{"compound": "tetragonal Pt₅Al(101) surface", "space_group": "#123", "system": "10.8 Å thick film", "method": "PBEsol", "density of states within about 0.2 eV of the Fermi level [states/eV per atom]": 0.961}